1. Ba3TiSn2O9 (P-3m1), Ga substituting for Sn, 1 in 4: DFT (LDA) (remark: doubtful: it includes the strain energy of another functional's geometry) ΔE_sub 1.56 eV
2. Al3Co3NbTa (P4mm), gold incorporated on the cobalt sublattice (next to 4 Al, 4 Co and 4 Ta), site fraction 1/12: hybrid DFT (HSE06) electronic density of states near the Fermi level (within about 0.4 eV) 0.395 states/eV per atom, spin polarization around the Fermi energy -2.82 %, total spin magnetic moment of the cell 18.65 μB, maximum site-projected spin moment 2.171 μB